Calculated properties

[HSE06 hybrid DFT] Al6 Co5 Ni1 (space group P2/m): calculated band gap = 0.0 eV
[HSE06 hybrid DFT] ordered WSe₀.₅Te₁.₅ (space group Pmc2₁): calculated Eg (direct) = 1.328 eV
[SevenNet-0 (machine-learned potential)] fluorite-type NiSi₂, Mg substitutional on Ni (Mg_Ni), 1 in 16: substitutional energy = 2.8 eV
[rVV10] Bi1 Sb3 Se4 Te2 (space group Cm), N substitutional on Se (N_Se) (site 2 of 4), 1 in 12: substitutional energy = 2.6 eV
[DFT-LDA] Ca3Pt2In3 (space group P31m), Pd substituting for Pt, 1 in 6: electronic DOS in a window of about ±0.4 eV centered on the Fermi energy = 0.556 states/eV per atom
[HSE06 hybrid DFT] Cr1 Rh4 Ti5(110) surface (space group P4/mmm), 4.2 Å film (remark: doubtful): electronic DOS in a window of about ±0.2 eV centered on the Fermi energy = 0.750 states/eV per atom
[r2SCAN meta-GGA] Co2 La1 Pt2 Si1 (space group Cmmm) (remark: doubtful): optical reflectance for 589 nm light = 60.86 %, real part of the complex refractive index at 589 nm = 2.814, imaginary refractive index (589 nm) = 3.770, real part of the complex refractive index at 193 nm = 1.632, imaginary refractive index (193 nm) = 1.637
[WC] In2 P2 Sr1(11-20) surface (space group R-3m), 8.2 Å film: calculated Eg (direct) = 0.491 eV
[GGA-PBEsol] F8 Si1 Zn2 (space group C2/m): average volume per atom = 11 Å^3/atom
[HSE06 hybrid DFT] B1 Ba1 F5(100) surface (space group Pmn2₁), 9.9 Å film: mean nearest-neighbor separation = 1.717 angstrom, film thickness t from the outermost nuclear positions = 9.262 angstrom, minimum interatomic distance = 1.365 angstrom
[SevenNet-l3i5 (machine-learned potential)] Al3 Ru1 Sc3 Sn2 (space group P-62m) (remark: without LO-TO splitting): maximum zone-center phonon frequency (no LO-TO splitting) = 330 cm-1
[r2SCAN meta-GGA] F4 O1 V2 (space group P-1), neutral F vacancy defect (Va_F) (3-fold site), 28-atom cell: total spin magnetic moment of the cell = 17 μB, highest spin moment of any atom = 1.735 μB
[r2SCAN meta-GGA] Al1 Ni1 Ta4 (space group P4/mcc), neutral He interstitial (Heᵢ), 24-atom cell: electronic DOS in a window of about ±0.4 eV centered on the Fermi energy = 0.652 states/eV per atom
[HSE06 hybrid DFT] O6 Sr1 Ta2(11-20) surface (space group P-31m), 10.6 Å film: specific surface energy = 0.9 J m-2
[HSE06 hybrid DFT] Eu1 O4 V1, slab cut parallel to the (001) plane, about 11 Å thick, with S for the outermost O (remark: doubtful: the run may have ended in a false, metastable or unconverged electronic or spin state): calculated band gap = 0.0 eV
[GGA-PBEsol] Al2 Np1 Pd5 (space group I4/mmm), In substitutional on Al (In_Al), 25% In (remark: not the ground state): electronic DOS in a window of about ±0.4 eV centered on the Fermi energy = 1.102 states/eV per atom, spin polarisation of the electronic states near the Fermi level = 75.72 %, total spin magnetic moment of the cell = 7.089 μB, highest spin moment of any atom = 3.311 μB
[rVV10] Nb1 S6 Se2 W3 (space group P-6m2), neutral interstitial W (Wᵢ), 36-atom cell, from the pure elements: formation energy E_f = 2.3 eV
[SCAN+rVV10] rock-salt RaO(110) surface, 22.1 Å film: EA = 1.1 eV
[LDA (VWN)] NbV2Ru6Zn3 (space group Immm): electronic DOS in a window of about ±0.4 eV centered on the Fermi energy = 0.831 states/eV per atom
[r2SCAN meta-GGA] As1 In4 P1 Sb2 (space group Amm2), S substitutional on As (S_As), 1 in 4: lattice parameter a = 4.457 angstrom, unit-cell edge length b = 8.919 angstrom, cell parameter along the c axis = 12.52 angstrom, avg. dopant–NN distance (4 neighbors) = 2.689 angstrom, ΔV_atom/V_atom = 0.208 %
[r2SCAN meta-GGA] Ir3 Si1, slab cut parallel to the (101) plane, about 11 Å thick: calculated band gap = 0.0 eV
[r2SCAN meta-GGA] PbTe (space group P63/mmc), (11-20) surface, 11.2 Å film: VBM depth below vacuum = 4.5 eV; vs experiment: PbTe (Fm-3m): ionisation energy = 4.9 eV (photoemission threshold)
[r2SCAN+rVV10] Co2 Ga1 Y2 (space group C2/c): net magnetic moment μ = 0.2 Bohr magnetons per atom
[BEEF-vdW] Pd3Ge4 (space group R-3m), Co substituting for Pd (next to 7 Ge and 1 Pd), 1 in 12: electronic DOS in a window of about ±0.4 eV centered on the Fermi energy = 0.398 states/eV per atom